Simulation summary

| Formula | Symmetry | Case | Functional | Formation energy [eV per atom] |
|---|---|---|---|---|
| HgCd2 | I4/mmm | - | DFT-r2SCAN | 0.00 |
| triclinic LaTiVO<sub>6</sub> | P-1 | - | DFT-r2SCAN | -3.25 |
| ZnPtCrO3 | R3m | - | r²SCAN+U | -1.62 |
| triclinic Y<sub>2</sub>SbO<sub>5</sub> | P-1 | - | r²SCAN+rVV10 | -3.09 |
| SrAl2S4 | I-4 | - | DFT-r2SCAN | -1.64 |
| orthorhombic CoRuO<sub>3</sub> | Pmn2<sub>1</sub> | - | r²SCAN+U | -1.25 |
| orthorhombic NbInAl<sub>2</sub> | Pmma | NSP calculation | DFT-r2SCAN | -0.18 |
| cubic InAl<sub>3</sub>P<sub>4</sub> | P-43m | - | DFT-r2SCAN | -0.64 |